FeSbO3 (space group R-3) was studied in r²SCAN+U+rVV10, where its largest local moment equals 4.01 μB, its saturation magnetisation μ_0M_s equals 0.00 T and its lowest energy among non-FM spin configurations, referenced to FM equals -10.9 meV per magnetic atom.